Simulation summary

Q: What does r²SCAN ΔSCF on r²SCAN+rVV10 geometries give for a surface Hf atom (bonded to 6 O, and to F of the adsorbate; 1.1 Å below the adsorbate-free surface's top heavy atom; one of 2 alike) beside intact adsorbed MoF6 on bare monoclinic HfO2(-111) (coverage 0.76 per nm²) (remark: its lab check passed, but had no case like this; at best metastable, as a reacted form is lower; less sure for a transition metal in a compound)?
A: The Hf 4f7/2 relative binding energy (substrate line set to zero) is 0.26 eV, the initial-state component of the Hf 4f7/2 binding energy shift with respect to the substrate line is 0.13 eV and the core-hole screening contribution to the Hf 4f7/2 BE shift relative to the substrate signal is 0.13 eV.

Task: estimate the PBEsol ΔSCF on r²SCAN+rVV10 geometries result for a Hf atom (in HfI3; bonded to 3 I, and to 2 O and 2 Ir of the surface) of reacted HfI4 (split into HfI3 (on Ir and O) and I (on Ir)) on p(2×2)-O/Ir(111) (0.25 ML, fcc hollow) (coverage 0.98 per nm²) (remark: not checked against measurements; other products may be lower; less sure for a transition metal in a compound).
Answer: ΔE_B(Hf 4f7/2) relative to Hf bound to 4 I in HfI4(g), with the adsorbate-free work function φ added to the Fermi-referenced E_B -2.09 eV

Q: What does r²SCAN ΔSCF on r²SCAN+rVV10 geometries give for a Hf atom (in C11H25HfN3; bonded to 3 N and 5 C, and to O of the surface) of reacted HfCp(NMe2)3 (turned into C11H25HfN3 (with H2 from the slab, on O)) on hydroxylated α-quartz SiO2(0001) (9.7 geminal OH/nm²) (coverage 0.70 per nm²) (remark: not checked against measurements; other products may be lower; less sure for a transition metal in a compound)?
A: The core-level shift (CLS) of Hf 4f7/2 referenced to Hf with 3 N and 5 C bonded neighbors in the isolated HfCp(NMe2)3 molecule is 1.81 eV, the initial-state part of the Hf 4f7/2 shift (relative to Hf bonded to 3 N and 5 C in gaseous HfCp(NMe2)3) is 2.38 eV and the final-state (screening) part of the Hf 4f7/2 shift (relative to Hf bonded to 3 N and 5 C in gaseous HfCp(NMe2)3) is -0.57 eV.

Q: What does r²SCAN ΔSCF on r²SCAN+rVV10 geometries give for a Hf atom (in C6H18HfN3; bonded to 3 N, and to 2 N of the surface) of the adsorbed product of the step Hf(NMe2)4 → Hf(NMe2)3* + NMe2* on bare GaN(10-10) (coverage 1.01 per nm²) (remark: not checked against measurements; the product may have lower forms; less sure for a transition metal in a compound)?
A: The ΔE_b(Hf 4f7/2) with respect to Hf with 4 N nearest neighbors in gaseous Hf[N(CH3)2]4 is 1.10 eV, the initial-state part of the Hf 4f7/2 shift (relative to Hf bonded to 4 N in gaseous Hf(NMe2)4) is 2.55 eV and the final-state (screening) part of the Hf 4f7/2 shift (relative to Hf bonded to 4 N in gaseous Hf(NMe2)4) is -1.45 eV.